Simulation summary

Compound & System & Functional & Remark & Intensity-weighted average harmonic wavenumber [cm^-1] \\
\hline
alpha-cristobalite SiO₂ (101) surface carrying 4.9 × 10¹⁴ single silanols/cm² & band of the bend of CH bonded to two C and Hf (mixed with the Si-O stretch of OH bonded to Si; the 5th highest in wavenumber of 6 such; 2 modes per cell) at the reacting site after the step O-H* + HfCp(NMe2)3 → O-Hf(C5H5)(NMe2)2* + HNMe2, cell area 1.6 nm² & r2SCAN+rVV10 & such values missed their lab check in r2SCAN+rVV10; the product may have lower forms & 909 \\
Si(100)-(2×1), with one OH and one H on each dimer, and every OH on the same side of the row & band of the Hf-N stretch of N bonded to two C and Hf (mixed with the rock of CH3 bonded to N; 3 modes per cell) at the reacting site after the step O-H* + Hf(NEtMe)4 → O-Hf(NEtMe)3* + HNEtMe, 1.2 nm² cell & GGA-PBEsol & the product may have lower forms & 539 \\